Computed values

formula; case; theory; remark; passivation reaction energy (negative if exothermic) exchanging atoms with H2 molecules (Fermi level at mid-gap of amorphous InGaZnO4) [eV]
O vacancy plus 2 H near the a-SiO₂/a-InGaZnO₄ heterointerface, model 2; distance from interface 1 into the amorphous InGaZnO₄: 0.5 Å; HISS; "one site in one model; includes a wider rearrangement of the stack; a lower structure may be missing; the passivant doesn't stay bonded at the defect; a nearby site is lower; a lower state of another sort isn't counted; an unsure charge correction; not checked against measurements"; -3.03